Task: estimate the r2SCAN meta-GGA result for PdBr2 in C2/c (temperature: 600, doping: 21).
Answer: two-signed Seebeck coefficient at 600 K 143 μV K⁻¹

Q: What does Boltzmann transport in two models of scattering (r2SCAN's bands fitted to HSE06's, with spin-orbit coupling) give for PbTe in P63/mmc (temperature: 600, bands: hse06, doping: 20)?
A: The two-signed Seebeck coefficient at 600 K is 0 μV K⁻¹.

Q: What does Boltzmann transport in two models of scattering (r2SCAN's bands fitted to HSE06's, with spin-orbit coupling) give for Ca2RuH4 in I4/mmm (temperature: 600, bands: hse06, doping: 21)?
A: The two-signed Seebeck coefficient at 600 K is -139 μV K⁻¹.